DFT results

Crystal  Case  Functional  Remark  Result
amorphous InGaZnO4 surface at a coverage of 6.9 OH per nm²  surface In atom (bonded to 5 O, and to O of the adsorbate; 1.2 Å below the adsorbate-free surface's top heavy atom) beside the adsorbed product of the step O-ZrCl3* + H2O → O-ZrCl2(OH)* + HCl (earlier: ZrCl4 binds at O-H and loses Cl as HCl), coverage 0.86 × 10¹⁴ cm⁻²  PBEsol ΔSCF on r2SCAN+rVV10 geometries  its lab check passed, but had no case like this; one small patch, and a learned potential made the glass; the surface is metastable, as it has a lower form; its calibration, in a metal, may not carry over; the product may have lower forms  In 3d5/2 XPS binding energy referred to the vacuum level of the surface before adsorption and calibrated to a single measured peak 449.03 eV
low quartz (SiO2)  As-F pair (AsSi–FO), charge -1, spin 1/2, about C1 symmetry, nucleus: O with 1 Si at 1.58 Å and 1 As at 1.90 Å, part of the defect, 1.9 Å from the atom with the most spin  PBEsol on HSE06 geometries  this charge is never the stable one  isotropic part of the ¹⁷O hyperfine tensor -21.2 MHz; ¹⁷O axial hyperfine parameter b with A∥ = a + 2b -12.1 MHz; ¹⁷O C_Q -3.55 MHz; site spin magnetisation (Voronoi-cell integration) 0.081 electrons
amorphous HfO2 with 6.7 OH per nm²  reaction O-H* + Hf(MeCp)2Me(OMe) → O-Hf(MeCp)2(OMe)* + CH4 (Hf(MeCp)2Me(OMe) = methoxo(methyl)bis(methylcyclopentadienyl)hafnium) at a full inhibitor layer of butylphosphonic acid (bound by BuPO3H2 + OH* → PC4H10O3* + H2O; 3.3 per nm²), 1.19 nm² cell  HSE06-D3(BJ)//r2SCAN+rVV10  not checked against measurements; a spectator ligand has slipped on or left its metal; one patch of a glass that a learned potential made; the separated products may be too high  net reaction energy with reactants and products at infinite separation -0.15 eV